gas-phase reaction HfCl3(NHiPr) → HfCl3 + NHiPr
functional: PBE0-D3(BJ)
Hf-N distance to the leaving ligand in the reactant: 1.968 Å
total Wiberg-Mayer bond order to the leaving ligand: 1.16
relaxed force constant of the bond that breaks: 381 N/m
Bader charge on the leaving ligand in the reactant: -0.49 e
electronic dissociation energy to unrelaxed fragments: 455 kJ/mol

α-quartz SiO2 in P3221, Ge on Si's site next to interstitial O, charge -1, spin 1/2, about C1 symmetry, nucleus: Si with 4 O at 1.60 to 1.62 Å, 4.25 Å from the atom with the most spin
functional: HSE
remark: the isotropic part lacks core polarization
principal ²⁹Si hyperfine value (smallest in size): 1.86 MHz
principal ²⁹Si hyperfine value (middle in size): 2.06 MHz
principal ²⁹Si hyperfine value (largest in size): 2.14 MHz

4H-SiC, H–O complex (H_{i}–O_{i}), 4H polytype, charge 0, spin 1/2, about C1 symmetry, nucleus: Si with 4 C at 1.87 to 1.90 Å, 2.75 Å from the atom with the most spin
functional: DD-PBE0 on HSE06 geometries
remark: this charge is never the stable one; the isotropic part lacks core polarization
isotropic ²⁹Si hyperfine coupling a: 2.61 MHz
axial ²⁹Si hyperfine coupling b (A∥ = a + 2b): -2.36 MHz

gas-phase dissociative ionization e⁻ + TiCpF → TiF⁺ + Cp + 2 e⁻
functional: ωB97M-V//ωB97X-D3(BJ)
remark: not checked against measurements; unsure, as CCSD(T) disagrees
thermochemical threshold energy at 0 K: 11.22 eV

α-AlF3(01-12) at the hexacoordinated surface site, ligand transfer F* + GeCl4 → Cl* + GeFCl3, which hands Cl to a top Al atom (originally bonded to 6 F), 1.92 nm² surface cell
functional: rev-vdW-DF2//r2SCAN+rVV10
remark: r2SCAN+rVV10 missed its lab check on barriers; a lower path may exist; the barrier may be largely the molecule's release from another site; the saddle may be that of another motion
activation barrier (from the adsorbed state): 0.87 eV
transition-state energy (relative to the separated reactants): 0.32 eV
reverse barrier (from the adsorbed products): 0.98 eV
overall barrier (largest rise from any state to a later one, desorption included): 1.12 eV

dissociation of gaseous Ru(CO)4(N2) into Ru(CO)4 and N2
functional: B2GP-PLYP-D3(BJ)//ωB97X-D3(BJ)
remark: not checked against measurements
bond dissociation energy at 0 K: 0.36 eV

monoclinic HfO2, C–Mg complex (CO–MgHf), charge +1, at a 3-fold site of O, C1 symmetry, local vibrational mode: the only one
functional: r²SCAN
remark: its lab check passed, but had no case like this
harmonic wavenumber: 1008 cm-1
harmonic wavenumber (¹³C in place of ¹²C at the defect's C): 984 cm-1

Yb-substituted wurtzite AlN (33.3% cation-site substitution), zero stress, single Al32Yb16N48 SQS, homogeneous polarization switching via the nonpolar h-BN-like phase
functional: r2SCAN+rVV10
remark: this method missed its lab check; real films switch at far lower fields
intrinsic coercive field from the path's steepest slope (forward): 20.3 MV/cm
intrinsic coercive field from the path's steepest slope (backward): 20.4 MV/cm

amorphous InGaZnO4 surface with an OH density of 6.9 nm⁻², etch step HBr(g) → Br (on 1 Ga) + H (on 1 O) (HBr splitting its H-Br bond, starting over Zn and O), 1.16 nm² surface cell
functional: r2SCAN+rVV10
remark: not checked against measurements; one patch of a glass that a learned potential made; the surface is metastable, as it has a lower form
reaction energy (from the separated reactants to the product): -1.29 eV

Nd-substituted wurtzite GaN (4.17% cation-site substitution), fully relaxed, single Ga46Nd2N48 SQS
functional: HSE
remark: not checked against measurements
lattice constant a: 3.216 Å
lattice constant c: 5.215 Å

V_O with 2 added H near the a-Al2O3/a-InGaZnO4 interface, in the amorphous InGaZnO4, 1.6 Å away from interface 2
functional: HSE
remark: one site in one model; the passivant doesn't stay bonded at the defect; not checked against measurements
binding energy (positive if bound) relative to 2 free H atoms (charge 0 before and after): 3.80 eV

a-InGaZnO (In:Ga:Zn = 2:1:2), Ga atom (bonded to 4 O at 1.83 to 1.88 Å), non-defective cell, melt-quench realization 2
functional: r2SCAN with semicore states
remark: such values missed their lab check; a learned potential made the glass
quadrupole coupling C_Q of ⁷¹Ga: 24.3 MHz